Calculated properties

formula, space group, system, theory, result
Ti4AlSb2, I4/mcm, -, "r²SCAN+DMFT at 600 K with a fixed double counting, paramagnetic", "DMFT spectral gap in the paramagnetic state 0.0 eV; DMFT mass enhancement 1.37; linear specific-heat coefficient γ (DMFT, per f.u.) 32.6 mJ/(mol K²); largest DMFT instantaneous local moment m_inst along the spin quantisation axis 1.66 μB; largest long-time local moment (z component, paramagnetic DMFT) 0.37 μB"
ScS, P63/mmc, -, DFT-r2SCAN, magnetic moment 0.00 μB per atom
Y12Co6Ge, Im-3, -, DFT-r2SCAN, bulk modulus B_0 56 GPa
Rh4InAs3, Pm, (10-1) surface, DFT-r2SCAN, specific surface energy 1.30 J m⁻²
LaThSi3, Cmcm, -, DFT-r2SCAN, V/N 22.6 Å³ per atom
Ir3Si2, P-3m1, (11-20) surface, DFT-r2SCAN, specific surface energy 2.33 J m⁻²
Sc3CoP2, Pnma, -, "PBEsol+DMFT at 600 K with a fixed double counting, paramagnetic", "DMFT spectral gap in the paramagnetic state 0.0 eV; DMFT mass enhancement 1.06; linear specific-heat coefficient γ (DMFT, per f.u.) 7.3 mJ/(mol K²); instantaneous local moment from dynamical mean-field theory 1.371 μB; long-lived local magnetic moment (DMFT) 0.07 μB"
SrZn2O3, Immm, -, DFT-r2SCAN, ρ 5.99 g/cm3; energy above the convex hull of competing phases 33 meV per atom; energy of cohesion 4.27 eV per atom
NiAsO3, P2_1/c, -, r²SCAN+U, V/N 12.0 Å³ per atom
MnOs, P-6m2, -, DFT-r2SCAN, max. atomic moment 3.28 μB; net magnetization 0.00 T; spin polarization ratio at the Fermi energy (absolute value) 0.00 %; energy by which FM order is favored over the best competing order -283 meV per magnetic atom
ZrSeS, P3m1, -, r²SCAN+rVV10, magnetic moment 0.00 μB per atom
FeSi-type CrSi, -, -, DFT-r2SCAN, bulk modulus B_0 159 GPa